Simulation summary

According to PET-MAD-S 1.6 (machine-learned potential), CuAlBr4 (space group I-4) has a frequency of the lowest Γ-point optical mode (negative values denote imaginary frequencies) of 49.80 cm^-1.